First-principles data

Within LAK on r2SCAN geometries, an In atom (bonded to 5 O at 2.10 to 2.21 Å) in amorphous InGaZnO$_4$ (defect-free, quenched sample 5) (remark: such values missed their lab check, which had only other elements; a learned potential made the glass) is found to have a ¹¹⁵In quadrupolar coupling constant C_Q of 125 MHz.